Computed values

| Crystal | Space group | System | Theory | Calculated VBM–CBM gap [eV] | experiment |
|---|---|---|---|---|---|
| Nb<sub>2</sub>MoCu | P4/mmm | - | BEEF-vdW | 0.00 | - |
| YSiGe | P6/mmm | 1:1 superlattice | HSE06 | 0.00 | - |
| ScGa<sub>2</sub> | P6/mmm | - | LDA | 0.00 | - |
| GeSe2 | P21/c | - | vdW-DF-cx | 1.52 | GeSe2 (amorphous): optical gap = 2.2 eV (optical absorption) |